Computed values

compound & space group & case & functional & vacuum work function [eV] \\
\hline
Pd3AuSn & - & (001) film, about 9 Å thick (on the ordered crystal's own axes), with Ag for the outermost Sn & HSE & 4.98 \\
Co3Ga2Al2 & R-3m & (0001) surface, 6.4 Å film & r²SCAN & 4.79 \\
MgAgAs-type LuPtSb(110) surface & - & slab thickness = 13.7 Å & HISS & 3.69 \\
Ti$_4$PtZn & - & (101) surface slab, slab thickness of about 9 Å & LDA & 3.49 \\
Sr$_2$Pd(101) surface & I4/mcm, tetragonal & slab thickness = 5.1 Å & TASK & 2.05 \\
Mg2ZnN2 & I4/mmm & (100) surface, 9.4 Å film & GAM & 3.24 \\
CrRh$_5$(10$\bar{1}$0) surface & P$\bar{6}$2m, hexagonal & slab thickness = 16.0 Å & GGA-PBEsol & 4.65 \\
WIrRh & - & (010) film, about 9 Å thick (on the ordered crystal's own axes) & r²SCAN & 5.14 \\
VRuAg2 & P4/nmm & (100) surface, 8.8 Å film & r²SCAN & 4.19 \\
Ba$_7$GaBi$_2$O$_2$(001) surface & I4/mmm, tetragonal & slab thickness = 14.4 Å & AM05 & 1.84 \\
MgCu2Zn4 & R-3m & (0001) surface, 12.4 Å film & r²SCAN & 3.95 \\
TiWCu(100) surface & P4/nmm, tetragonal & slab thickness = 4.7 Å & HSE & 3.83 \\